Simulation summary

DFT-PBEsol run on Q³ α-cristobalite SiO2(101) surface (4.9 SiOH nm⁻²), band of the Si-O stretch of OH bonded to Si (mixed with the motion of the slab's own bonds; 3 modes per cell) at the reacting site after the step Ga-O-H* + HfCl4 → Ga-O-HfCl3* + HCl (earlier: GaMe3 binds at O-H and loses Me as CH4, then H2O replaces the grafted group's Me with OH, releasing CH4 (twice)), lateral cell size 1.6 nm² (remark: not checked against measurements; another conformer than in r2SCAN+rVV10; the product may have lower forms; rough, from few k-points) finished: infrared intensity per cell, sum of the two in-plane polarizations = 270 km/mol
r2SCAN+rVV10 run on hydroxylated (-111) face of monoclinic-phase HfO2 with singly coordinated OH at 2.3 nm⁻² and bridging OH at 2.3 nm⁻², band of the bend of OH bonded to two Hf (mixed with the bend of SiH bonded to Hf and two O; the 2nd highest in wavenumber of 4 such; one mode per cell) at the reacting site after the step O-H* + SiH3(NSi2H6) → O-SiH3* + disilazane, lateral cell size 1.3 nm² (remark: not checked against measurements; the product may have lower forms) finished: per-cell infrared absorption intensity for light polarized normal to the surface = 3.7 km/mol
rev-vdW-DF2 run on amorphous InGaZnO4 with 6.9 OH per nm², band of the bend of OH bonded to Ga and In (the 3rd highest in wavenumber of 3 such; 2 modes per cell) at the reacting site before the step O-H* + AlMe3 → O-AlMe2* + CH4, 1.2 nm² cell (remark: not checked against measurements; one small patch, and a learned potential made the glass) finished: per-cell infrared absorption intensity for light polarized normal to the surface = 11 km/mol
DFT-PBEsol run on H-terminated Si(100)-(2×1) (one H per dimer atom), band of the antisymmetric deformation of CH3 bonded to O (mixed with the antisymmetric deformation of CH3 bonded to C; umbrella of CH3 bonded to O; 2 modes per cell) at the reacting site after the step Si-H* + Hf(MeCp)2Me(OMe) → Si-Hf(MeCp)2(OMe)* + CH4, lateral cell size 1.2 nm² (remark: not checked against measurements; the product may have lower forms) finished: per-cell infrared absorption intensity for light polarized normal to the surface = 0.1 km/mol